DFT results

Task: estimate the r²SCAN-D4/SMD//B3LYP-D4 with no outer waters result for the aqueous conversion of [Ga(H3SiO4)(OH)(H2O)4]⁺ (octahedral, singlet, ligand bound by 1 O, protonated at O ×3) to [Ga(H3SiO4)(OH)(H2O)3]⁺ (trigonal bipyramidal, singlet, ligand bound by 1 O, protonated at O ×3) (balanced by liquid water; ligand, in any protonation state: silicate) (remark: not checked against measurements).
Answer: standard ΔG at 25 °C 11.2 kJ mol⁻¹

Task: estimate the LC-ωPBE-D3(BJ)/SMD//B3LYP-D4 result for the Si(NH2)2F-NH2 + H2O reaction in aqueous solution (Si–N cleavage, silicon nitride cluster model) (3 additional explicit water molecules, pure water, associative mechanism) (remark: this method missed its lab check; ωB97M-V's Si-N barriers are far below those from measured etch rates).
Answer: effective activation Gibbs energy at 25 °C (maximum rise above the lowest preceding minimum, reactants included) 60.6 kJ mol⁻¹ and log10 of the Eyring rate constant per bond (s⁻¹) in pure water at 25 °C 2.2

Q: What does PBEsol (partly with r²SCAN force constants) + T-matrix and Boltzmann transport give for molybdenum at an interstitial site (Mo_{i}) in C [Fd-3m] (neutral defects at 1e20 cm⁻³) (remark: the same calculation in r2SCAN missed its lab check; from a small supercell, whose images affect the defect strongly)?
A: The mean phonon-defect scattering rate τ⁻¹ at 4 THz from the force-constant perturbation V_K alone is 0.42 ns⁻¹, the mean phonon-defect scattering rate τ⁻¹ at 6 THz from the force-constant perturbation V_K alone is 2.2 ns⁻¹, the mean phonon-defect scattering rate τ⁻¹ at 8 THz from the force-constant perturbation V_K alone is 7.3 ns⁻¹, the mean phonon-defect scattering rate τ⁻¹ at 12 THz from the force-constant perturbation V_K alone is 54 ns⁻¹, the mean phonon-defect scattering rate τ⁻¹ at 16 THz from the force-constant perturbation V_K alone is 200 ns⁻¹ and the mean phonon-defect scattering rate τ⁻¹ at 24 THz from the force-constant perturbation V_K alone is 150 ns⁻¹.

Task: estimate the DFT-HSE06 result for the vacancy-vacancy pair (v_{O}–v_{O}) in monoclinic HfO2 [P2_1/c] (charge +1, spin 1/2, on the O site with 4 Hf at a mean 2.20 Å and the O site with 3 Hf at a mean 2.08 Å, about C1 symmetry, nucleus: Hf with 6 O at 2.03 to 2.23 Å, 5.19 Å from the atom with the most spin).
Answer: spin density integrated over the atom's Voronoi cell 0.032 electrons, local p-channel spin population (PAW-sphere projection) 0.001 electrons and integrated d spin density inside the atomic PAW sphere 0.009 electrons

Task: estimate the DFT-HSE06 result for an oxygen self-interstitial (O_{i}) in hexagonal La2O3 (charge -1, spin 1/2, about C2h symmetry, nucleus: La with 8 O at 2.35 to 2.85 Å, 2.65 Å from the atom with the most spin, mean of 4 alike) (remark: this charge is never the stable one).
Answer: spin density integrated over the atom's Voronoi cell -0.005 electrons, integrated d spin density inside the atomic PAW sphere -0.003 electrons and f-orbital spin population in the atom's PAW sphere -0.001 electrons

Task: estimate the PBEsol ΔSCF on r²SCAN+rVV10 geometries result for a C atom (bonded to O and Co, and to O of the surface) of intact adsorbed CoCp(CO)2 on InGaZnO4 (amorphous, bare surface) (areal coverage of 0.86 per square nanometer) (remark: not checked against measurements; one small patch, and a learned potential made the glass; a bond of the surface opens; less sure, as electrons probably drifted into a level that the hole pulls down).
Answer: core-level C 1s binding-energy shift (relative to C bonded to O and Co in gaseous CoCp(CO)2) 0.34 eV

Q: What does rev-vdW-DF2//r²SCAN+rVV10 give for HfCl4 adsorbed on a full inhibitor layer of ethanol (bound by EtOH + OH* → C2H5O* + H2O; 4.1 per nm²) on a-TiO2 slab with 4.1 surface OH per nm² (1.46 nm² supercell) (remark: not checked against measurements; includes a rearrangement of the surface; one patch of a glass that a learned potential made)?
A: The adsorption energy of the intact molecule, negative when bound is -1.52 eV.

Task: estimate the DFT-r2SCAN result for Si migration by the vacancy mechanism in NiAl [Pm-3m] (on Al's site, paired with a vacancy of Al) (remark: this method missed its lab check; an upper bound).
Answer: E_a for diffusion at constant c_v 1.92 eV